Computed values

Formula	Space group	Theory	Remark	Reciprocal of the direction-averaged inverse hole effective mass [m_e]
HgTl2PbBr4	C2/m	r²SCAN	-	0.544
Mg2AgGaTe4	I-42m	r2SCAN+SOC	-	0.312
BeCuAgGeS4	I-4	DFT-LDA	-	0.290
I2BrF	C2/m	DFT-LDA	doubtful	1.450